Calculated properties

Formula & Symmetry & System & Theory & Remark & Result \\
\hline
Si(100)-(2×1), with one H on each dimer atom & - & etch step (*Si)2(*SiH)Si(OH) + H2O(g) + H2O(g) → (*Si)(*SiH)Si(OH)2 + *SiH + H2O(g) (H2O breaking the Si-Si back bond, with a second H2O as the proton's relay), 1.18 nm² cell & r²SCAN+rVV10 & - & zero-point energy contribution to the activation energy from the adsorbed state -0.11 eV; zero-point energy correction to the transition-state energy, relative to the separated reactants 0.06 eV; ZPE correction to the coadsorption energy of the two reactant molecules before reaction 0.17 eV; change in zero-point energy from the separated reactants to the separated products 0.02 eV \\
IGZO (InGaZnO$_{4}$) & P2/m, monoclinic & H$_\text{i}$–V$_\text{Ga}$ pair, Ga and Zn ordered in rows, charge -1, spin 1/2, about C1 symmetry, nucleus: O with 1 Ga at 1.89 Å and 1 Zn at 2.00 Å, with the most spin & hybrid DFT (HSE06) & this charge is never the stable one & ¹⁷O hyperfine coupling (A$_{xx}$ + A$_{yy}$ + A$_{zz}$)/3 -45.5 MHz; ¹⁷O dipolar hyperfine coupling T (A∥ = a$_{iso}$ + 2T) -121 MHz; ¹⁷O nuclear quadrupole coupling e²Qq/h -13.1 MHz; η$_{Q}$ 0.43; net spin within the atom's Voronoi cell 0.797 electrons; N$_{s}$↑ − N$_{s}$↓ in the atom's PAW sphere 0.012 electrons \\